{"compound": "Ba3In2O6", "space_group": "I4/mmm", "method": "DFT-r2SCAN", "conduction-band effective mass parallel to the ab plane [mₑ]": 0.31, "electron effective mass m_e* along the c direction [mₑ]": 0.84}